Calculations on orthorhombic Ga2Ca5P4 in #64 (at 4 GPa) with DFT (r2SCAN) yield a longest P bond length in the first coordination shell of 2.793 angstrom and a volumetric change of -8.972 %.